With PET-OMAD-S (machine-learned potential), we obtain for the neutral point defect V(K) (16-fold site) in rhombohedral K8Na3Tl13 (R-3m, rhombohedral) (24-atom supercell, referenced to the pure elements) an E_form of 0.8 eV.
Calculations on the neutral point defect V(Hf) (site 3 of 3) in hexagonal Hf5MoN6 (P-6m2, hexagonal) (48-atom supercell, referenced to the pure elements) with r2SCAN+SOC (remark: doubtful: it includes the strain energy of another functional's geometry) yield an E_form of 1.8 eV.
With LDA, we obtain for the neutral point defect V(Mn) in orthorhombic Mg3MnN3 (Cmcm, orthorhombic) (28-atom supercell, referenced to the pure elements) (remark: doubtful: it includes the strain energy of another functional's geometry) an E_form of 3.8 eV.
Calculations on the neutral point defect Co(Al) in tetragonal Ta4CoAl (P4/mcc, tetragonal) (24-atom supercell, referenced to the pure elements) with r2SCAN+rVV10 yield an E_form of 0.5 eV.
With r2SCAN+D3(BJ), we obtain for the neutral point defect Ge(Si) (next to 2 C) in orthorhombic Si4C3Ge (Pmc21, orthorhombic) (32-atom supercell, referenced to the pure elements) an E_form of 0.7 eV.
Calculations on the neutral point defect V(O) (site 3 of 3) in monoclinic UCd2O5 (C2/c, monoclinic) (32-atom supercell, referenced to the pure elements) with r²SCAN (remark: doubtful: it includes the strain energy of another functional's geometry) yield an E_form of 3.6 eV.
Calculations on the neutral point defect V(Si) (site 10 of 12) in rhombohedral Si6C (R3m, rhombohedral) (42-atom supercell, Si-rich conditions) with LDA (remark: doubtful: it includes the strain energy of another functional's geometry) yield an E_form of 2.7 eV.
Calculations on the neutral point defect V(Se) (next to 1 Mo and 2 Nb) in a sheet of NbMo2Se6 (27-atom supercell, referenced to the pure elements) with r²SCAN yield an E_form of 2.9 eV.